First-principles data

[rev-vdW-DF2] CaPd2In7 (No. 139) (remark: doubtful: it includes the strain energy of another functional's geometry): formation energy per atom = -0.36 eV per atom
[HSE06 hybrid DFT] InGa2Al2P3Sb2 (C2): formation energy per atom = -0.36 eV per atom
[BEEF-vdW] ZrCrAlC (No. 187) (remark: doubtful: it includes the strain energy of another functional's geometry): formation energy per atom = -0.31 eV per atom
[r2SCAN meta-GGA] ordered YSc0.5Al0.5N2 (No. 12) (remark: doubtful: it includes the strain energy of another functional's geometry): formation energy per atom = -1.74 eV per atom
[PET-OMat-S (machine-learned potential)] HfV2Ta6C6 (No. 71): formation energy per atom = -0.58 eV per atom
[r2SCAN meta-GGA] HfTaSi (I4/mmm): formation energy per atom = -0.70 eV per atom
[HSE06+D3(BJ)] As3Se4 (R-3m), sheet, 1 layer (remark: doubtful: it includes the strain energy of another functional's geometry): formation energy per atom = 0.09 eV per atom
[r2SCAN meta-GGA] NiF3 (No. 148): formation energy per atom = -1.95 eV per atom
[MS1] ordered Ta0.75Nb0.25S2 (No. 71) (remark: doubtful: it includes the strain energy of another functional's geometry): formation energy per atom = -0.83 eV per atom
[rVV10] Zr2Nb2C3 (C2/m) (remark: doubtful: it includes the strain energy of another functional's geometry): formation energy per atom = -0.73 eV per atom
[BEEF-vdW] MnCu3In4 (No. 139): formation energy per atom = 0.13 eV per atom
[vdW-DF-cx] VSn2TaTe8 (P2/m) (remark: doubtful: it includes the strain energy of another functional's geometry): formation energy per atom = -0.20 eV per atom
[r2SCAN meta-GGA] Zr6IrCu5 (No. 65): formation energy per atom = -0.28 eV per atom
[PET-OMAD-S (machine-learned potential)] TiMoSi (No. 62): formation energy per atom = -0.67 eV per atom
[DFT-LDA] Y3IrPd2Al3 (No. 189) (remark: doubtful: it includes the strain energy of another functional's geometry): formation energy per atom = -0.91 eV per atom
[HSE06 hybrid DFT] Au2Ag7Ga2 (C2/m) (remark: doubtful: it includes the strain energy of another functional's geometry): formation energy per atom = -0.04 eV per atom